| Crystal | Symmetry | Case | Functional | Result |
|---|---|---|---|---|
| cubic scandium(III) oxide | Ia-3 | tantalum replacing scandium (Ta_Sc), 24d site, 6-fold O coordination, mean distance 2.12 Å | DFT (r2SCAN) | distance between Ta and its nearest neighbor O in the -3 charge state 2.00 Å; Ta off-site displacement, q = -3 0.52 Å |
| zircon-type ZrSiO4 | - | tantalum replacing silicon (Ta_Si) | DFT (r2SCAN) | distance between Ta and its nearest neighbor O in the +1 charge state 1.82 Å; Ta off-site displacement, q = +1 0.00 Å; distance between Ta and its nearest neighbor O in the 0 charge state 1.87 Å; Ta off-site displacement, q = 0 0.00 Å; distance between Ta and its nearest neighbor O in the -2 charge state 1.90 Å; Ta off-site displacement, q = -2 0.43 Å |